Crystal, System, Method, Remark, Result
cyclo[CH₂CH₂CH₂CH₂CH]* → cyclo[CH₂CH₂CH₂CHCH]* + H* on Rh(111), -, r2SCAN+rVV10//rev-vdW-DF2, the same calculation in rev-vdW-DF2 missed its lab check; the saddle is mainly another motion than the bond's breaking; the slab's lower magnetic state isn't used, barrier height from the adsorbed reactant to the transition state 0.22 eV
CH₃CHCHC(a) → CH₂CHCHC(a) + H(a) on the Ru(0001) facet, -, optB88-vdW//rev-vdW-DF2, the same calculation in rev-vdW-DF2 missed its lab check, barrier height from the adsorbed reactant to the transition state 0.43 eV
the reaction SiH4* → SiH3* + H* on Mo(110) precovered with 3.6 Br per nm², 1.12 nm² cell, rev-vdW-DF2, this method missed its lab check on clean surfaces' barriers; an adsorbed state may be short-lived; it may split as it lands, barrier height from the adsorbed reactant to the transition state 0.05 eV
reaction Al(CH3)(Cp)* → Al(CH3)* + (Cp)* on Al-terminated RuAl(100), -, optB88-vdW//rev-vdW-DF2, the same calculation in rev-vdW-DF2 missed its lab check, barrier height from the adsorbed reactant to the transition state 0.53 eV
the reaction MoOBr4* → MoBr4* + O* on Mo/N-terminated β-Mo2N(001), -, r2SCAN+rVV10//rev-vdW-DF2, "the same calculation in rev-vdW-DF2 missed its lab check; the path may rise further; a much lower path may exist; only an estimate, as no saddle converged; further bonds break past the saddle", barrier height from the adsorbed reactant to the transition state 1.54 eV; apparent activation energy relative to the gas-phase reactant -5.63 eV
surface reaction Al(CH₃CH(CH₂)CH₃)Cl₂(ads) → Al(CH₃CH(CH₂)CH₃)Cl(ads) + Cl(ads) on IrAl(110) with Al/Ir termination, -, rev-vdW-DF2, this method missed its lab check; the saddle has no imaginary mode on a rigid slab, barrier height from the adsorbed reactant to the transition state 0.31 eV; apparent activation energy relative to the gas-phase reactant -1.85 eV
the reaction CHC(O)CF2O* → CHC(O)CFO* + F* on Cu(111), -, rev-vdW-DF2, this method missed its lab check, barrier height from the adsorbed reactant to the transition state 0.15 eV
fragmentation of surface-bound CCC into surface-bound C2 and a carbon adatom on the nickel-terminated (100) face of delta-Ni₂Si (axes chosen so that b < a < c), -, r2SCAN+rVV10//rev-vdW-DF2, the same calculation in rev-vdW-DF2 missed its lab check; the surface itself rearranges, barrier height from the adsorbed reactant to the transition state 1.43 eV